First-principles data

Calculations on slip by 1/6[11-2] on (111) in GaP in F-43m (in the glide set, under 3% tensile strain along the plane's normal, counting the work against that constant stress) with r²SCAN yield a slip vector length of 2.226 Å.
With r²SCAN, we obtain for slip by [001] on (110) in RuGa in Pm-3m a slip vector length of 2.999 Å.
Calculations on slip by 1/6[11-2] on (111) in C in Fd-3m (in the glide set, with 2×10²⁰ free electrons per cm³) with r²SCAN yield a slip vector length of 1.453 Å.
With r²SCAN, we obtain for glide by [100] on the (013) slip plane of tungsten disilicide in I4/mmm (slip between atomic layers separated by 2.00 Å) a slip vector length of 3.211 Å.
With r²SCAN, we obtain for slip by 1/2[1-10] on (111) in SiC in F-43m (in the shuffle set, with 10×10²⁰ free holes per cm³) a slip vector length of 3.080 Å.
Calculations on slip by 1/6[11-2] on the (111) plane in indium arsenide in F-43m (glide set, p-type, free carriers 10×10²⁰ /cm³) with r²SCAN yield a slip vector length of 2.494 Å.
With r²SCAN, we obtain for slip by 1/2[1-11] on (110) in Nb in Im-3m (under 3% compressive strain along the plane's normal, counting the work against that constant stress) a slip vector length of 2.861 Å.
With r²SCAN, we obtain for glide by [001] on the (110) slip plane of copper dialuminide in I4/mcm (slip between atomic layers separated by 1.35 Å) a slip vector length of 4.800 Å.
With r²SCAN, we obtain for slip by 1/2[1-10] on the (111) plane in GaNi3 in Pm-3m (slip between atomic layers separated by 2.04 Å) a slip vector length of 2.500 Å.
Calculations on slip by 1/3[-12-10] on the (10-10) plane in cadmium in P63/mmc with r²SCAN yield a slip vector length of 2.962 Å.
With r²SCAN, we obtain for slip by 1/6[11-2] on (111) in ZnS in F-43m (in the glide set, under 2% compressive biaxial strain in the plane) a slip vector length of 2.157 Å.
Calculations on slip by 1/6[11-2] on the (111) plane in gallium antimonide in F-43m (slip between the narrowly spaced planes (glide set), biaxial in-plane strain of +2%) with r²SCAN yield a slip vector length of 2.554 Å.
With r²SCAN, we obtain for slip by 1/6[11-2] on the (111) plane in rhodium metal in Fm-3m a slip vector length of 1.552 Å.